Calculations on cotunnite HfO<sub>2</sub> ((001)-plane biaxial strain: +1.5%) with r²SCAN yield a longest distance from Hf to its first shell of neighbours of 2.559 Å and a strain normal to the (001) plane of -1.232 %.
With r²SCAN, we obtain for AlWTiHf<sub>2</sub>N<sub>5</sub> (Imm2, No. 44) (-2% uniaxial deformation along [010]) a longest distance from Hf to its first shell of neighbours of 2.309 Å and a mean transverse strain of 0.437 %.
Calculations on HfRh5 (Cmmm) (at 4 GPa) with r²SCAN yield a longest distance from Hf to its first shell of neighbours of 2.775 Å and a change in volume of -1.529 %.
Calculations on HfSiO<sub>4</sub> (Cmmm, No. 65) ((010)-plane biaxial strain: +1.2%) with HSE06 yield a longest distance from Hf to its first shell of neighbours of 2.087 Å and a strain normal to the (010) plane of -0.180 %.
With r²SCAN, we obtain for Hf<sub>2</sub>Nb<sub>3</sub>MoN<sub>6</sub> (Amm2, No. 38) ((001)-plane biaxial strain: -2%) a longest distance from Hf to its first shell of neighbours of 2.294 Å and a strain normal to the (001) plane of 1.321 %.
With r²SCAN, we obtain for Hf3SiO (Cmcm) a longest distance from Hf to its first shell of neighbours of 2.354 Å.
Calculations on HfZrSe<sub>10</sub> (Amm2, No. 38) with r²SCAN+D3(BJ) yield a longest distance from Hf to its first shell of neighbours of 2.746 Å.
Calculations on TiHfZrTaSe<sub>8</sub> (Cm, No. 8) (pressure: 1 GPa) with r²SCAN+D3(BJ) yield a longest distance from Hf to its first shell of neighbours of 2.680 Å and a change in volume of -2.703 %.
Calculations on Hf<sub>3</sub>TiTa<sub>4</sub>Si<sub>4</sub> (Amm2, No. 38) with r²SCAN yield a longest distance from Hf to its first shell of neighbours of 2.765 Å.
With r²SCAN+rVV10, we obtain for HfSnPt<sub>2</sub>S<sub>8</sub> (P2/m, No. 10) ((001)-plane biaxial strain: +1%) a longest distance from Hf to its first shell of neighbours of 2.575 Å and a strain normal to the (001) plane of -1.197 %.
With r²SCAN, we obtain for Hf<sub>3</sub>ZrPd<sub>4</sub>Ge<sub>4</sub> (Pm, No. 6) ((001)-plane biaxial strain: +0.5%) a longest distance from Hf to its first shell of neighbours of 3.497 Å and a strain normal to the (001) plane of -0.376 %.
With HSE06+D3, we obtain for Hf<sub>2</sub>Zr<sub>2</sub>Se<sub>7</sub>Te (Pm, No. 6) (+1.5% uniaxial deformation along [100]) a longest distance from Hf to its first shell of neighbours of 2.874 Å and a mean transverse strain of -0.270 %.
Calculations on HfPtGe (Pnma, No. 62) with r²SCAN yield a longest distance from Hf to its first shell of neighbours of 3.473 Å.
Calculations on Ru<sub>2</sub>Hf<sub>2</sub>C<sub>3</sub> (C2/m, No. 12) (+2.25% uniaxial deformation along [001]) with r²SCAN yield a longest distance from Hf to its first shell of neighbours of 2.304 Å and a mean transverse strain of -0.591 %.
Calculations on HfTa<sub>2</sub>TiO<sub>8</sub> (P2/m, No. 10) (pressure: 7.5 GPa) with r²SCAN yield a longest distance from Hf to its first shell of neighbours of 2.064 Å and a change in volume of -3.097 %.
With r²SCAN, we obtain for Nb<sub>3</sub>HfO<sub>8</sub> (Pmmm, No. 47) (+2% uniaxial deformation along [100]) a longest distance from Hf to its first shell of neighbours of 2.068 Å and a mean transverse strain of -0.686 %.